Calculated properties

* HfPdSb (No. 189), +1% biaxial strain in the (0001) plane: DFT (r2SCAN) density of electronic states g(E) within roughly 0.2 eV on either side of the Fermi level 0.735 states/eV per atom, strain-induced change in total energy 1.632 meV/atom, avg. in-plane stress (+ = tension) 1.382 GPa
* FeNi5 (No. 189): DFT (PBEsol) density of electronic states g(E) within roughly 0.2 eV on either side of the Fermi level 1.048 states/eV per atom, degree of spin polarisation around EF -69.05 %, GH 95.03 GPa, E_VRH 250.0 GPa, elastic constant C11 367.9 GPa, elastic constant C12 174.1 GPa
* IrMoO5 (No. 38), at 2 GPa: DFT (r2SCAN) density of electronic states g(E) within roughly 0.2 eV on either side of the Fermi level 0.242 states/eV per atom
* W3MoSi2 (No. 42), -2% uniaxial strain along [100]: DFT (PBEsol) density of electronic states g(E) within roughly 0.2 eV on either side of the Fermi level 0.617 states/eV per atom, strain-induced change in total energy 6.327 meV/atom, uniaxial tensile stress (negative in compression) -6.893 GPa